[LAK] CCr2Ge MAX phase: elastic constant C33 = 236 GPa, elastic constant C44 = 91.5 GPa, elastic constant C66 = 88.4 GPa
[RPBE] γ-CuI (space group F-43m): elastic constant C33 = 42.0 GPa, elastic constant C44 = 19.9 GPa, elastic constant C66 = 19.9 GPa [measured: C44 = 18.2 GPa (sphalerite)]
[BLYP] sillenite-type Bi12O20Si: elastic constant C33 = 77.8 GPa, elastic constant C44 = 8.3 GPa, elastic constant C66 = 8.3 GPa [measured: C44 = 24.7 GPa (cubic, single crystal, 298 K)]
[LAK] Rb2CuCl4 (space group Cmce): elastic constant C33 = 32.7 GPa, elastic constant C44 = 14.3 GPa, elastic constant C66 = 4.3 GPa